First-principles data

compound  space group  method  remark  excess enthalpy over a mechanical mixture of Imm2 Ga3PAs2 and Imm2 Al3PAs2 [meV/atom]
Al2 As2 Ga1 P1  Imm2, #44  AM05  doubtful: it includes the strain energy of another functional's geometry  6.512